{"formula": "Pd2Sb", "sg": "Cmc21", "xc": "LDA", "shear modulus [GPa]": 48, "Young's modulus [GPa]": 132}
{"formula": "Nb3WSe8", "sg": "Cm", "xc": "r²SCAN+D4", "shear modulus [GPa]": 27, "Young's modulus [GPa]": 68}
{"formula": "Hg2SeS", "sg": "P3121", "xc": "r²SCAN+rVV10", "shear modulus [GPa]": 14, "Young's modulus [GPa]": 35}
{"formula": "CsCl-type CoSi", "sg": "Pm-3m", "xc": "r²SCAN", "shear modulus [GPa]": 93, "Young's modulus [GPa]": 243}
{"formula": "Zn2MnGeO6", "sg": "R3", "xc": "r²SCAN+U", "shear modulus [GPa]": 63, "Young's modulus [GPa]": 171}
{"formula": "La8P4Se3", "sg": "C2/m", "xc": "r²SCAN", "shear modulus [GPa]": 38, "Young's modulus [GPa]": 96}
{"formula": "Ba3AlAs3", "sg": "Cmce", "xc": "r²SCAN", "shear modulus [GPa]": 20, "Young's modulus [GPa]": 50}
{"formula": "Mg2SeS", "sg": "P-4m2", "xc": "r²SCAN+rVV10", "shear modulus [GPa]": 19, "Young's modulus [GPa]": 51}
{"formula": "ScWSi", "sg": "P-62m", "xc": "r²SCAN", "shear modulus [GPa]": 79, "Young's modulus [GPa]": 203}
{"formula": "Lu2CoAl3", "sg": "P63/mmc", "xc": "r²SCAN", "shear modulus [GPa]": 73, "Young's modulus [GPa]": 175}
{"formula": "Fe11Ga13O32", "sg": "P-1", "xc": "r²SCAN+U", "shear modulus [GPa]": 78, "Young's modulus [GPa]": 207}
{"formula": "LuAg4", "sg": "I4/m", "xc": "r²SCAN", "shear modulus [GPa]": 34, "Young's modulus [GPa]": 91}
{"formula": "ScGeTe3", "sg": "R-3", "xc": "r²SCAN+rVV10", "shear modulus [GPa]": 17, "Young's modulus [GPa]": 43}
{"formula": "ordered CdTe0.5S0.5", "sg": "R3m", "xc": "r²SCAN+rVV10", "shear modulus [GPa]": 14, "Young's modulus [GPa]": 39}
{"formula": "Ra4CaHf5O15", "sg": "R-3m", "xc": "r²SCAN", "shear modulus [GPa]": 103, "Young's modulus [GPa]": 258}
{"formula": "Sb2Se3", "sg": "P-3m1", "xc": "r²SCAN+rVV10", "shear modulus [GPa]": 18, "Young's modulus [GPa]": 45}